Simulation summary

## corundum (Al2O3), pair made of a Si-on-Al substitution and a C-on-Al substitution, charge -1, spin 1/2, about C1 symmetry, nucleus: Al with 6 O at 1.83 to 2.10 Å, 3.13 Å from the atom with the most spin
hybrid DFT (HSE06) results
²⁷Al quadrupolar coupling constant: 5.04 MHz
EFG asymmetry parameter η: 0.40
integrated spin magnetization in the atom's Voronoi volume: 0.005 electrons
s-orbital spin population in the atom's PAW sphere: 0.001 electrons
p-orbital spin population in the atom's PAW sphere: 0.002 electrons
d-projected spin magnetization within the atom's PAW sphere: 0.001 electrons

## w-AlN, pair made of a Zr-on-Al substitution and a Ca-on-Al substitution, charge +1, spin 1/2, about C1 symmetry, nucleus: Al with 4 N at 1.85 to 1.90 Å, 1.9 Å from the atom with the most spin, the higher in isotropic coupling's size of 2 such
DD-PBE0 on HSE06 geometries results
²⁷Al quadrupolar coupling constant: 6.63 MHz
integrated spin magnetization in the atom's Voronoi volume: -0.005 electrons